Simulation summary

Mn₄PAs₃ (space group Pm), [001] axis strained by +3.6%, remaining dimensions unchanged; MACE-MPA-0 (machine-learned potential); energy relative to the unstrained structure: 11.29 meV per atom; uniaxial stress (+ tensile, − compressive): 6.708 GPa
CaH2 (space group Fm-3m), +1% biaxial strain in the (001) plane, other dimensions held; r²SCAN; energy relative to the unstrained structure: 0.733 meV per atom; direction-averaged in-plane stress σ_ip (positive for tension): 1.146 GPa
C₄H₅BrClN₃ (space group P1̄), (001) biaxial strain, ε = +1.5%; PET-OMAD-S+D3(BJ) (machine-learned potential) (remark: doubtful: the cell isn't fully relaxed); energy relative to the unstrained structure: 0.701 meV per atom; direction-averaged in-plane stress σ_ip (positive for tension): 0.500 GPa
Cu2GaAlO4 (space group P-3m1), +1.6% biaxial strain in the (0001) plane; optB88-vdW; energy relative to the unstrained structure: 4.680 meV per atom; direction-averaged in-plane stress σ_ip (positive for tension): 4.614 GPa
Si₂CGe (space group Cmm2), +1% [001] uniaxial strain; MACE-MPA-0 (machine-learned potential); energy relative to the unstrained structure: 0.233 meV per atom; uniaxial stress (+ tensile, − compressive): 0.481 GPa
ZrPtAl (space group P6̄2m), -2% [11̄00] uniaxial strain; PBEsol; energy relative to the unstrained structure: 2.469 meV per atom; uniaxial stress (+ tensile, − compressive): -1.754 GPa
AuCl₃ (space group P2₁/c), [001], [010] shear strain component = +1.5%; PET-OMAD-S+D3(BJ) (machine-learned potential); energy relative to the unstrained structure: 0.200 meV per atom; τ: 0.190 GPa
Cd₅Hg₂STe₆ (space group Cm), +2.4% equibiaxial strain in (001), other strain components zero; PET-MAD-S 1.6+D3(BJ) (machine-learned potential); energy relative to the unstrained structure: 10.41 meV per atom; direction-averaged in-plane stress σ_ip (positive for tension): 2.002 GPa
NbPdSi (space group Pnma), +2% [100] uniaxial strain; PET-MAD-S 1.6 (machine-learned potential); energy relative to the unstrained structure: 2.959 meV per atom; uniaxial stress (+ tensile, − compressive): 3.140 GPa
UFeGa (space group P6̄2m), +0.8% [0001] uniaxial strain; MACE-MPA-0 (machine-learned potential); energy relative to the unstrained structure: 0.377 meV per atom; uniaxial stress (+ tensile, − compressive): 0.925 GPa
LiLuCl₄ (space group I4₁/a), (100) biaxial strain, ε = +1.2%; MACE-MPA-0 (machine-learned potential); energy relative to the unstrained structure: 1.297 meV per atom; direction-averaged in-plane stress σ_ip (positive for tension): 0.792 GPa
demicheleite-(Br) (BiSBr), (010) biaxial strain, ε = +2.4%; r2SCAN+D3(BJ); energy relative to the unstrained structure: 3.414 meV per atom; direction-averaged in-plane stress σ_ip (positive for tension): 0.837 GPa